Simulation summary

reaction Ir(chd)* + O* → Ir* + cyclo[CH(O)CHCH2CH2CHCH]* on Ir(211), chd: 1,3-cyclohexadiene by r2SCAN+rVV10//rev-vdW-DF2 (remark: this method puts whole depositions too far uphill) -> reaction energy (each species adsorbed separately) 1.50 eV
amorphous SiO2 with 4.1 OH per nm², reaction O-H* + Ta(NMe2)5 → O-Ta(NMe2)4* + HNMe2 (Ta(NMe2)5 = pentakis(dimethylamido)tantalum) at a full inhibitor layer of acetic acid (bound by AcOH + OH* → C2H3O2* + H2O; 3.4 per nm²), less one molecule per cell,, 1.45 nm² cell by HSE06-D3(BJ)//r2SCAN+rVV10 (remark: not checked against measurements; one patch of a glass that a learned potential made; the slab has a lower form) -> reaction energy (from the separated reactants to the adsorbed products) -0.43 eV, reaction energy (from the separated reactants to the separated products) -1.28 eV
reaction of adsorbed CH3OH with adsorbed F to give adsorbed CH3O and adsorbed HF on Mo(110) pre-covered with 7.1 F atoms per nm², 1.12 nm² cell by optB88-vdW//rev-vdW-DF2 (remark: not checked against measurements; the layer rearranges into a higher form than its reference, and a lower one may exist; an adsorbed state may be short-lived) -> reaction energy (each species adsorbed separately) 0.07 eV
CH3C(O)CHCHCHCH* + O* -> CH3C(O)CHCHCHC* + OH* on Ru (0001) by RPBE//rev-vdW-DF2 (remark: not checked against measurements) -> reaction energy (each species adsorbed separately) 0.36 eV
amorphous Al2O3 with 7.2 OH/nm², reaction butanal → C4H7O* + H* (as an enolate), 1.11 nm² cell by ωB97M-V//r2SCAN+rVV10 (remark: not checked against measurements; one patch of a glass that a learned potential made; the slab has a lower form) -> reaction energy (from the separated reactants to the adsorbed products, with the surface annealed) -0.51 eV
loss of one Cl atom from adsorbed SiH2Cl2 to the surface, forming SiH2Cl* and Cl*, on Si-terminated TiSi2 (C54) (111) by optB88-vdW//rev-vdW-DF2 (remark: not checked against measurements) -> reaction energy (each species adsorbed separately) -0.33 eV
dimer-reconstructed Si(100)-(2×1) surface with each dimer atom capped by one H, etch step F2(g) → F (on a further Si and a further Si) + F (on its neighbour Si), with the surface's Si-Si parted (the first reaction of F2 near the Si-Si back bond of (*Ge)(*Si)(*SiH)SiH; Ge in place of one of the site's Si neighbours), 1.18 nm² cell by ωB97M-V//r2SCAN+rVV10 (remark: not checked against measurements) -> reaction energy (from the separated reactants to the product) -5.72 eV
pristine Cu(111), reaction [C6H6N]* + Hf(MeCp)2Me(OMe) → Me* + [C6H6N]Hf(MeCp)2(OMe) (Hf(MeCp)2Me(OMe) = methoxo(methyl)bis(methylcyclopentadienyl)hafnium) at a full inhibitor layer of aniline (bound by aniline → C6H6N* + ½ H2; 5.4 per nm²), less one molecule per cell,, 1.48 nm² cell by optB88-vdW//r2SCAN+rVV10 (remark: not checked against measurements; a surface atom is drawn up, over an unknown barrier) -> reaction energy (from the separated reactants to the adsorbed products) 0.38 eV
the reaction Al(N(CH3)2)F2* → Al(N(CH3)2)F* + F* on Al-terminated γ-TiAl(110) by RPBE//rev-vdW-DF2 (remark: this method puts whole depositions too far uphill) -> reaction energy (each species adsorbed separately) 0.51 eV
amorphous HfO2 with 6.7 OH/nm², reaction [C4H4N]* + HfCp(NMe2)3 → NMe2* + [C4H4N]Hf(C5H5)(NMe2)2 (HfCp(NMe2)3 = (cyclopentadienyl)tris(dimethylamido)hafnium) at a full inhibitor layer of pyrrole (bound by pyrrole + OH* → C4H4N* + H2O; 3.3 per nm²), 1.19 nm² cell by rev-vdW-DF2//r2SCAN+rVV10 (remark: not checked against measurements; one patch of a glass that a learned potential made) -> reaction energy (from the separated reactants to the adsorbed products) -0.87 eV, reaction energy (from the separated reactants to the separated products) 0.09 eV
CH3OH* → CH3O* + H* on Rh(111) already carrying 3.0 × 10¹⁴ CH2CHCH2/cm², 1.01 nm² cell by rev-vdW-DF2 (remark: not checked against measurements) -> reaction energy (each species adsorbed separately) -0.17 eV
step in which adsorbed Al(C2H5)3Cl and adsorbed ScCl2 react to give adsorbed Al(C2H5)2Cl and adsorbed Sc(C2H5)Cl2 on Al/Sc-terminated Al3Sc(111) by rev-vdW-DF2 (remark: this method puts whole depositions too far uphill) -> reaction energy (each species adsorbed separately) -0.80 eV
reaction Al(N(CH3)2)2(Cp)* → Al(N(CH3)2)(Cp)* + N(CH3)2* on Al-terminated Al3Ta(110) by rev-vdW-DF2 (remark: this method puts whole depositions too far uphill) -> reaction energy (each species adsorbed separately) -0.04 eV
hydroxylated ZrO2 (monoclinic) (-111), 4.5 bridging OH/nm^2, reaction O-H* + O-HfCl3* → (O)2HfCl2* + HCl (later ligand exchange; following O-H* + HfCl4 → O-HfCl3* + HCl; the grafted Hf is bonded to two O and one OH of the surface), 1.33 nm² cell by ωB97M-V//r2SCAN+rVV10 (remark: not checked against measurements) -> reaction energy (to the separated products) 2.27 eV, reaction energy (to the separated products, at the best site found) 2.06 eV, reaction energy (to the adsorbed products, before desorption) 1.71 eV, desorption energy of the gaseous product 0.56 eV
the reaction NH3* + Cl* → NH2* + HCl* on Si-terminated PtSi(011) (axes b < a < c) by r2SCAN+rVV10//rev-vdW-DF2 (remark: not checked against measurements) -> reaction energy (each species adsorbed separately) 1.54 eV
scission of surface-bound Ti(CH2)(CH3) into surface-bound Ti(CH3) and CH2 on the N/Ti termination of TiN(100) by rev-vdW-DF2 (remark: this method puts whole depositions too far uphill) -> reaction energy (each species adsorbed separately) 1.90 eV